Calculated properties

Ta$_5$Ga$_3$B (P6$_3$/mcm, hexagonal) was studied in r2SCAN, where its heat of formation equals -0.50 eV atom⁻¹.

Within HSEsol, CsMg$_4$P$_3$ (P4/mmm, tetragonal) is found to have a heat of formation of -0.75 eV atom⁻¹.

Ir$_2$Si (Pnma, orthorhombic) was studied in r2SCAN, where its heat of formation equals -0.49 eV atom⁻¹.

Within r2SCAN, Cs$_3$FeBr$_5$ (I4/mcm, tetragonal) is found to have a heat of formation of -1.64 eV atom⁻¹.

Within r2SCAN+rVV10, InSb (indium(III) antimonide) is found to have a heat of formation of -0.20 eV atom⁻¹. Measurements on InSb (F-43m) find a formation enthalpy of -30.5 kJ/mol (298.15 K).

NiNb$_2$Te$_2$O$_{10}$ (P$\bar{1}$, triclinic) was studied in r2SCAN+U, where its heat of formation equals -2.04 eV atom⁻¹.

Within r2SCAN, Li3VS4 (I-42m) is found to have a heat of formation of -1.24 eV atom⁻¹.

Cd4In2O7 (P63/mmc) was studied in r2SCAN, where its heat of formation equals -1.40 eV atom⁻¹.

Within HSEsol, Ag$_2$HgO$_2$ (P4$_3$2$_1$2, tetragonal) is found to have a heat of formation of -0.16 eV atom⁻¹.

Within r2SCAN+U, TlGdW2O8 (C2/c) is found to have a heat of formation of -2.52 eV atom⁻¹.

Gd$_3$NSe$_3$ (Pnma, orthorhombic) was studied in r2SCAN, where its heat of formation equals -2.09 eV atom⁻¹.

Within r2SCAN+U, Zn$_2$Fe$_7$O$_{12}$ (I4$_1$/amd, tetragonal) is found to have a heat of formation of -1.68 eV atom⁻¹.

Within HSEsol, Hg$_3$SeS$_2$ (C2, monoclinic) is found to have a heat of formation of -0.26 eV atom⁻¹.

SiTe (Pnma) was studied in r2SCAN, where its heat of formation equals 0.28 eV atom⁻¹.

Within HSE06, Ra2Si (Pnma) is found to have a heat of formation of -0.19 eV atom⁻¹.

Within r2SCAN, Al$_2$Mo$_3$O$_{12}$ (aluminum molybdate) (R$\bar{3}$c, rhombohedral) is found to have a heat of formation of -2.46 eV atom⁻¹.

Within HSE06, Ga3AlN4 (Pm) is found to have a heat of formation of -0.79 eV atom⁻¹.

NdGaTe$_2$ (R$\bar{3}$m, rhombohedral) was studied in r2SCAN+rVV10, where its heat of formation equals -1.07 eV atom⁻¹.

Within r2SCAN, Hf$_3$Sn (P6$_3$/mmc, hexagonal) is found to have a heat of formation of -0.25 eV atom⁻¹.

Within r2SCAN, MoGe$_2$ (molybdenum digermanide) (P6$_2$22, hexagonal) is found to have a heat of formation of -0.05 eV atom⁻¹.

Within rev-vdW-DF2, HgSbP (R3m) is found to have a heat of formation of 0.11 eV atom⁻¹.

Within r2SCAN, AgCd2AlTe4 (I-42m) is found to have a heat of formation of -0.50 eV atom⁻¹.

β-bismuth tetratitanate was studied in r2SCAN, where its heat of formation equals -2.75 eV atom⁻¹.

LaMgSi$_2$ (I4$_1$/amd, tetragonal) was studied in r2SCAN+rVV10, where its heat of formation equals -0.64 eV atom⁻¹.